Simulation summary

Calculations on gaseous SiEtCl3 (name: trichloro(ethyl)silane) with ωB97M-V//ωB97X-D3(BJ) yield an EA_ad of 0.24 eV. With r²SCAN-D4//ωB97X-D3(BJ), we obtain for gaseous GeMe3(OCH2CF3) (name: trimethyl(2,2,2-trifluoroethoxy)germane) (remark: not checked against measurements; the ion is at best metastable; a dipole-bound anion wouldn't show in this basis) an EA_ad of -0.54 eV. With ωB97M-V//ωB97X-D3(BJ), we obtain for gaseous CH3C(CH)(CH3)2 (remark: not checked against measurements; a ground state's spin is unsure) an EA_ad of 0.69 eV. With PBE0-D3(BJ)//ωB97X-D3(BJ), we obtain for gaseous MoCl(NH2) (name: amidochloromolybdenum) (remark: not checked against measurements; a ground state's spin is unsure) an EA_ad of 1.14 eV and an anion VDE of 1.63 eV. With CCSD(T)//ωB97X-D3(BJ), we obtain for gaseous LiMe (name: methyllithium) (remark: not checked against measurements; more diffuse functions might bind the anion more) an EA_ad of 0.34 eV and an anion VDE of 0.32 eV. Calculations on gaseous GaMe2(NEtMe) (name: (ethylmethylamido)dimethylgallium) with B2GP-PLYP-D3(BJ)//ωB97X-D3(BJ) (remark: not checked against measurements; the ion is at best metastable) yield an EA_ad of -0.23 eV and an anion VDE of 0.57 eV. Calculations on gaseous StBu (name: tert-butanethiyl radical) with ωB97M-V//ωB97X-D3(BJ) yield an EA_ad of 2.04 eV. With ωB97M-V//ωB97X-D3(BJ), we obtain for gaseous GeF3(SMe2) (name: (dimethyl sulfide)trifluorogermanium) (remark: not checked against measurements) an adiabatic electron affinity (AEA) with the anion as a loose complex of fragments of 3.55 eV. With r²SCAN-D4//ωB97X-D3(BJ), we obtain for gaseous SiMeF (name: fluoro(methyl)silicon) (remark: this method's mean absolute error is over its lab check's limit) an EA_ad of 0.58 eV. With B2GP-PLYP-D3(BJ)//ωB97X-D3(BJ), we obtain for gaseous SbH2Ph (name: dihydrido(phenyl)antimony) (remark: not checked against measurements; the ion is at best metastable) an EA_ad of -0.40 eV and an anion VDE of 0.67 eV. Calculations on gaseous Zn(NHMe)2 (name: bis(methylamido)zinc) with r²SCAN-D4//ωB97X-D3(BJ) (remark: not checked against measurements; the ion is at best metastable) yield an EA_ad of -0.09 eV and an anion VDE of 0.95 eV. Calculations on gaseous Ru(NH2) (name: amidoruthenium) with B2GP-PLYP-D3(BJ)//ωB97X-D3(BJ) (remark: not checked against measurements; a ground state's spin is unsure) yield an EA_ad of 0.69 eV and an anion VDE of 0.71 eV. With r²SCAN-D4//ωB97X-D3(BJ), we obtain for gaseous MoO(Me-amd)2 (name: bis(N,N'-dimethylacetamidinato)oxomolybdenum) (remark: not checked against measurements; the ion is at best metastable; a dipole-bound anion wouldn't show in this basis) an EA_ad of -0.33 eV. Calculations on gaseous Fe(C4H6)(CO) (name: (butadiene)(carbonyl)iron) with r²SCAN-D4//ωB97X-D3(BJ) (remark: not checked against measurements; the double hybrid and the other functionals disagree) yield an EA_ad of 0.97 eV. Calculations on gaseous Ga(OSiH3) (name: (siloxo)gallium) with B2GP-PLYP-D3(BJ)//ωB97X-D3(BJ) (remark: not checked against measurements; more diffuse functions might bind the anion more; the ion is at best metastable) yield an EA_ad of -0.07 eV and an anion VDE of 0.11 eV. Calculations on gaseous AlH3(thf) (name: trihydrido(tetrahydrofuran)aluminium) with PBE0-D3(BJ)//ωB97X-D3(BJ) (remark: not checked against measurements; the ion is at best metastable; a dipole-bound anion wouldn't show in this basis) yield an adiabatic electron affinity (AEA) with the anion as a loose complex of fragments of -0.28 eV. With PBE0-D3(BJ)//ωB97X-D3(BJ), we obtain for gaseous Zr(NEt2)4 (name: tetrakis(diethylamido)zirconium) (remark: not checked against measurements; more diffuse functions might bind the anion more; the ion is at best metastable) an EA_ad of -0.33 eV and an anion VDE of 0.04 eV. Calculations on gaseous GeMe2(NHMe) (name: dimethyl(methylamido)germanium) with ωB97M-V//ωB97X-D3(BJ) (remark: not checked against measurements) yield an EA_ad of 1.27 eV. Calculations on gaseous MoCl2(NCMe) (name: (acetonitrile)dichloromolybdenum) with PBE0-D3(BJ)//ωB97X-D3(BJ) (remark: not checked against measurements; a ground state's spin is unsure) yield an EA_ad of 1.68 eV and an anion VDE of 2.38 eV. Calculations on gaseous NCl (name: nitrogen monochloride) with CCSD(T)//ωB97X-D3(BJ) (remark: not checked against measurements; the ion is at best metastable) yield an EA_ad of 0.66 eV and an anion VDE of 0.80 eV. Calculations on gaseous AlCl3(thf) (name: trichloro(tetrahydrofuran)aluminium) with r²SCAN-D4//ωB97X-D3(BJ) (remark: not checked against measurements; the ion is at best metastable; a dipole-bound anion wouldn't show in this basis) yield an adiabatic electron affinity (AEA) with the anion as a loose complex of fragments of 0.19 eV. Calculations on gaseous BiI (name: bismuth monoiodide) with B2GP-PLYP-D3(BJ)//ωB97X-D3(BJ) (remark: not checked against measurements; a ground state's spin is unsure) yield an EA_ad of 1.72 eV. Calculations on gaseous C2H3 (name: vinyl radical) with r²SCAN-D4//ωB97X-D3(BJ) (remark: this method's mean absolute error is over its lab check's limit) yield an EA_ad of 0.46 eV. With ωB97M-V//ωB97X-D3(BJ), we obtain for gaseous SiH3(Me-amd) (name: (N,N'-dimethylacetamidinato)silane) (remark: not checked against measurements; the ion is at best metastable; a dipole-bound anion wouldn't show in this basis) an EA_ad of -0.75 eV. With r²SCAN-D4//ωB97X-D3(BJ), we obtain for gaseous FeH(CO)3 (name: tricarbonylhydridoiron) (remark: not checked against measurements; the double hybrid and the other functionals disagree; a ground state's spin is unsure) an EA_ad of 1.93 eV. With CCSD(T)//ωB97X-D3(BJ), we obtain for gaseous Li(OH) (name: hydroxolithium) (remark: not checked against measurements; more diffuse functions might bind the anion more) an EA_ad of 0.24 eV and an anion VDE of 0.24 eV. With CCSD(T)//ωB97X-D3(BJ), we obtain for gaseous Al2Me6 (name: trimethylaluminium dimer) (remark: not checked against measurements) an adiabatic EA with rearrangement of the anion of 0.48 eV and a vertical detachment energy of the isomerized anion of 2.71 eV. With ωB97M-V//ωB97X-D3(BJ), we obtain for gaseous CH3Si(CH2)CH3 (remark: not checked against measurements; the ion is at best metastable) an EA_ad of -0.22 eV. Calculations on gaseous BCl2Br (name: bromodichloroborane) with B2GP-PLYP-D3(BJ)//ωB97X-D3(BJ) (remark: not checked against measurements) yield an EA_ad of 0.60 eV and an anion VDE of 1.79 eV. Calculations on gaseous GeH3F (name: fluorogermane) with PBE0-D3(BJ)//ωB97X-D3(BJ) (remark: not checked against measurements; the ion is at best metastable) yield an EA_ad of -0.33 eV and an anion VDE of 1.50 eV. With ωB97M-V//ωB97X-D3(BJ), we obtain for gaseous MgH(NH2) (name: amidohydridomagnesium) (remark: not checked against measurements; the ion is at best metastable) an EA_ad of -0.01 eV and an anion VDE of 0.50 eV. Calculations on gaseous SnMe3(OCH2CF3) (name: trimethyl(2,2,2-trifluoroethoxo)tin) with ωB97M-V//ωB97X-D3(BJ) (remark: not checked against measurements; the ion is at best metastable; a dipole-bound anion wouldn't show in this basis) yield an EA_ad of -0.01 eV.